First-principles data

Q: What does DFT-LDA give for tetragonal intermetallic Sr₂Au₄AgSn₃ (P4̄m2) (+2% biaxial strain in the (001) plane)?
A: The computed energy gap is 0.00 eV.